First-principles data

Compound  System  Method  Remark  hop distance over the barrier [Å]  Largest net atomic displacement in the glass network on barrier crossing [Å]  E_m of that single hop from its higher-energy site (coarser settings) [eV]  Diffusion barrier of that individual hop from its more stable site, with coarser settings [eV]
amorphous SiO2 of ordinary density, built by bond switching  one Ar atom, at one cell's bottleneck, in a ring of 8 Si and 8 O atoms, centred 2.03 Å from the nearest atom of the undisturbed glass, closest contact Ar to O 2.62 Å  r2SCAN+rVV10  the glass is a bond-switching model  6.1  0.1  1.45  1.45